{"formula": "VBaLiF6", "sg": "P-31c", "xc": "PBE+U", "unit-cell edge length a [Å]": 5.378, "lattice parameter c [Å]": 11.21}